Ba2Pd6SbAs (space group R-3m) was studied in r2SCAN meta-GGA, where its reflectivity at 450 nm equals 45 %, its reflectivity at 550 nm equals 50 %, its reflectivity at 633 nm equals 47 % and its reflectivity at 650 nm equals 47 %.
IrCu₂Zn₅ (space group I4/mmm) was studied in r2SCAN meta-GGA, where its reflectivity at 450 nm equals 46 %, its reflectivity at 550 nm equals 58 %, its reflectivity at 633 nm equals 68 % and its reflectivity at 650 nm equals 69 %.
ScTiAu₄Ga₂ (space group P4/mmm) was studied in r2SCAN meta-GGA, where its reflectivity at 450 nm equals 49 %, its reflectivity at 550 nm equals 57 %, its reflectivity at 633 nm equals 62 % and its reflectivity at 650 nm equals 63 %.
Within r2SCAN meta-GGA, Au₃InSn₃ (space group R3̄) is found to have a reflectivity at 450 nm of 73 %, a reflectivity at 550 nm of 76 %, a reflectivity at 633 nm of 75 % and a reflectivity at 650 nm of 76 %.
TaW₂ (space group Cmcm) was studied in r2SCAN meta-GGA, where its reflectivity at 450 nm equals 51 %, its reflectivity at 550 nm equals 54 %, its reflectivity at 633 nm equals 58 % and its reflectivity at 650 nm equals 59 %.
A15 Nb3Al (space group Pm-3n) was studied in r2SCAN meta-GGA, where its reflectivity at 450 nm equals 54 %, its reflectivity at 550 nm equals 60 %, its reflectivity at 633 nm equals 61 % and its reflectivity at 650 nm equals 61 %.
In₂Ga₃Sn (space group C2/c) was studied in r2SCAN meta-GGA, where its reflectivity at 450 nm equals 88 %, its reflectivity at 550 nm equals 87 %, its reflectivity at 633 nm equals 86 % and its reflectivity at 650 nm equals 86 %.
Ba₃In₄Bi₄ (space group Immm) was studied in r2SCAN+rVV10, where its reflectivity at 450 nm equals 57 %, its reflectivity at 550 nm equals 51 %, its reflectivity at 633 nm equals 51 % and its reflectivity at 650 nm equals 51 %.
Within r2SCAN meta-GGA, BaAg₂AlS₄ (space group I222) is found to have a reflectivity at 450 nm of 16 %, a reflectivity at 550 nm of 11 %, a reflectivity at 633 nm of 14 % and a reflectivity at 650 nm of 14 %.
Zr₂Ru₅SnSi₂ (space group P4/mbm) was studied in r2SCAN meta-GGA, where its reflectivity at 450 nm equals 52 %, its reflectivity at 550 nm equals 50 %, its reflectivity at 633 nm equals 50 % and its reflectivity at 650 nm equals 51 %.
dititanium carbide (Ti₂C) (space group P3̄m1) was studied in r2SCAN meta-GGA, where its reflectivity at 450 nm equals 42 %, its reflectivity at 550 nm equals 37 %, its reflectivity at 633 nm equals 37 % and its reflectivity at 650 nm equals 39 %.
Ni₂AgIn₂ (space group P4/mbm) was studied in r2SCAN meta-GGA, where its reflectivity at 450 nm equals 49 %, its reflectivity at 550 nm equals 55 %, its reflectivity at 633 nm equals 54 % and its reflectivity at 650 nm equals 54 %.
Within r2SCAN meta-GGA, MgZrPtGa (space group F-43m) is found to have a reflectivity at 450 nm of 42 %, a reflectivity at 550 nm of 43 %, a reflectivity at 633 nm of 48 % and a reflectivity at 650 nm of 48 %.
Within r2SCAN meta-GGA, Sr₂Pt₃Al₅ (space group Ibam) is found to have a reflectivity at 450 nm of 46 %, a reflectivity at 550 nm of 54 %, a reflectivity at 633 nm of 60 % and a reflectivity at 650 nm of 61 %.
MgPdZn₃ (space group P2₁/m) was studied in r2SCAN meta-GGA, where its reflectivity at 450 nm equals 62 %, its reflectivity at 550 nm equals 66 %, its reflectivity at 633 nm equals 75 % and its reflectivity at 650 nm equals 76 %.
Within r2SCAN meta-GGA, Ca2IrIn8 (space group P4/mmm) is found to have a reflectivity at 450 nm of 72 %, a reflectivity at 550 nm of 73 %, a reflectivity at 633 nm of 72 % and a reflectivity at 650 nm of 72 %.